Computed values

AlGa₂P₂As (Pmm2), V_Al (q = 0) center (next to 2 As and 2 P), pure-element reservoirs, 24-atom supercell by rMS-RPBEl (remark: doubtful: it includes the strain energy of another functional's geometry) => formation energy 4.31 eV